Simulation summary

- Ti substituting for Sc at the Σ11 (113)[1-10] symmetric tilt grain boundary in L12 Al3Sc, 1.81 solute atoms per nm²: DFT (r2SCAN) shortest Ti–Al interatomic distance 2.71 Å, shortest Ti–Sc interatomic distance 2.93 Å, q$_{Bader}$(Ti solute) 0.77 e, grain boundary expansion relative to the clean boundary, measured along the boundary normal -0.05 Å